First-principles data

Compound  Space group  Method  Remark  Bulk modulus [GPa]  experiment
orthorhombic hafnium titanium nitride HfTiN  Pmn2_1, No. 31  SevenNet-l3i5 (machine-learned potential)  -  187  -
rhombohedral Ca3La3Pb2 intermetallic  R-3m, No. 166  r²SCAN  -  34  -
zincblende InSb  F-43m, No. 216  GGA-PBEsol  -  43  bulk modulus = 47 GPa (zincblende)
zincblende SiSn  -  rev-vdW-DF2  -  54  -
cubic In4P3Sb  P-43m, No. 215  PET-MAD-S 1.6 (machine-learned potential)  -  58  -
trigonal Ga2Al4PAs5  P3m1, No. 156  GGA-PBEsol  -  74  -
monoclinic ZrTiGe2Si2  P2, No. 3  MACE-MPA-0 (machine-learned potential)  -  129  -
rhombohedral aluminum indium gallium oxide Al2InGaO6  R3, No. 146  GGA-PBEsol  -  206  -
monoclinic Mg3ZnSSeTe2  Pm, No. 6  PET-OMat-S (machine-learned potential)  -  42  -
tetragonal Mo6IrCu intermetallic  P4/mmm, No. 123  PET-OMAD-S (machine-learned potential)  doubtful: it relaxed to a cell whose proportions differ from the given one's by over 8%  250  -
tetragonal barium manganese iron oxide Ba2MnFeO6  P4/mmm, No. 123  PET-OMat-S (machine-learned potential)  -  112  -
SrAgCuSi  R3m  PET-MAD-S 1.6 (machine-learned potential)  -  58  -
monoclinic MgCdSeS  Cm, No. 8  GGA-PBEsol  -  54  -
monoclinic Pd4SiGe3  P2_1/m, No. 11  PET-OMat-S (machine-learned potential)  -  127  -
LuScTi2O7  C2  SevenNet-l3i5 (machine-learned potential)  -  131  -
orthorhombic K2Na2PCl  Pmn2_1, No. 31  GGA-PBEsol  -  16  -
cubic cesium potassium tin chloride CsKSnCl6  F-43m, No. 216  PET-MAD-S 1.6 (machine-learned potential)  -  13  -
monoclinic HfTiNb4Mn2P4  Pm, No. 6  MACE-MPA-0 (machine-learned potential)  -  167  -
monoclinic Zn3CdS2SeTe  Cm, No. 8  PET-MAD-S 1.6 (machine-learned potential)  -  58  -
tetragonal Sn3PbSe3S  P4/mmm, No. 123  vdW-DF2  -  39  -
monoclinic Cu4InGaAl2O8  P2/m, No. 10  MACE-MPA-0+D3(BJ) (machine-learned potential)  -  153  -
Cu2CdSn  P-6m2  GGA-PBE  -  73  -
rhombohedral Hg5Se2Te3  R3m, No. 160  Stillinger-Weber (force field)  -  46  -
tetragonal Ba4HfTiZr2O12  I4/mmm, No. 139  MACE-MPA-0 (machine-learned potential)  -  156  -
trigonal tantalum niobium nitride TaNbN2  P-3m1, No. 164  MACE-MPA-0 (machine-learned potential)  -  394  -
orthorhombic ruthenium iridium silicide RuIr3Si8  Cmmm, No. 65  MACE-MPA-0 (machine-learned potential)  -  183  -
tetragonal In3P2As  I-4m2, No. 119  PET-OMAD-S (machine-learned potential)  -  61  -
MnFeTe2  P-3m1  GGA-PBEsol  -  78  -
rhombohedral B2NP  R3m, No. 160  GGA-PBEsol  -  223  -
monoclinic SnGeSi14  Cm, No. 8  PET-OMat-S (machine-learned potential)  -  79  -
monoclinic Zn3STe2  Cm, No. 8  Stillinger-Weber (force field)  -  85  -
monoclinic InGa5P3As3  Cm, No. 8  PET-MAD-S 1.6+D3(BJ) (machine-learned potential)  -  70  -